Simulation summary

Task: estimate the r2SCAN meta-GGA result for a Ga atom (bonded to 4 O; 3.98 Å from the defect) at interstitial H (charge -1; as a hydroxyl; nearest metals Zn at 2.4 Å, In at 2.6 Å, In at 2.8 Å, In at 2.9 Å and In at 3.1 Å) in amorphous In-Ga-Zn oxide (In:Ga:Zn = 5:1:6) (remark: such values missed their lab check; a learned potential made the glass; metals trap two of the electrons, and in HSE06 such forms are almost never as stable as charge +1; includes a lasting rearrangement of the glass).
Answer: quadrupole coupling C_Q of ⁷¹Ga -14.1 MHz and field-gradient asymmetry η 0.58

Task: estimate the ωB97M-V//ωB97X-D3(BJ) result for the gas-phase dissociation Mg(OH)(OtBu)⁻ → Mg(OtBu)⁻ + OH (remark: not checked against measurements).
Answer: dissociation energy at 0 K 3.65 eV

Task: estimate the r²SCAN+rVV10 result for BuNH2 adsorbed on amorphous SiO2 with 4.1 OH per nm² (intact molecule, surface coverage 0.69 nm^-2) (remark: one small patch, and a learned potential made the glass; the surface is metastable, as it has a lower form).
Answer: deformation energy of the surface 0.51 eV, deformation energy of the adsorbate 0.06 eV, interaction energy of the deformed adsorbate and surface -1.88 eV and nonlocal dispersion term of the adsorption energy -0.41 eV

Task: estimate the r2SCAN meta-GGA result for ZnO (hexagonal, P63mc) with 6.25% Zr occupancy on the Zn site (2.6×10²¹ cm⁻³) (periodic dopant array, charge state q = 0, cell fixed to the undoped r2SCAN lattice, local symmetry 3m) (remark: not checked against measurements).
Answer: mean nearest-neighbor distance of Zr 1.985 Å, shortest nearest-neighbor distance of Zr 1.983 Å, longest nearest-neighbor distance of Zr 1.985 Å, displacement of Zr from the lattice site 0.16 Å and mean nearest-neighbor distance of the replaced atom in the undoped host 1.973 Å

Task: estimate the rev-vdW-DF2 result for the CO/CoSi(100) adsorption system (Co/Si-terminated, precovered with 13.7 Si atoms nm⁻²) (surface cell area 1.17 nm²) (remark: an adsorbed state may be short-lived).
Answer: shortest bond from adsorbate C to surface Si 1.96 Å and C-O bond length within the adsorbate 1.19 Å

Task: estimate the PBEsol + non-self-consistent spin-orbit coupling on rescaled r²SCAN geometries result for a free-standing (10-10) nanofilm (thickness 0.84 nm) of MoP (space group P-6m2) (asymmetric slab of 6 atomic layers, ordered N adlayer (9.7 atoms/nm²) on the P-terminated top surface).
Answer: density of states at the Fermi level (per atom of the conductor) 0.384 states/(eV atom)

Task: estimate the r²SCAN+rVV10 result for a nanosheet of WS2 with 5 layers arranged as AbA BcB AbA BaB AcA (stacking sequence read from the bottom up, capital letters denote anions) (remark: not checked against measurements).
Answer: calculated band gap 1.24 eV

Q: What does r²SCAN on r²SCAN+rVV10 geometries give for one Kr atom in organosilicate glass (SiCOH) with 25% of its bridges as Si-CH2-Si (Si32C16O48H32 model) (guest in the most stable position of one cell, its centre 2.76 Å from the nearest atom of the empty glass, nearest guest–host pair Kr–H at 2.89 Å) (remark: not checked against measurements; the glass is a bond-switching model)?
A: The solution energy (from the free gas, negative if bound) is -0.07 eV.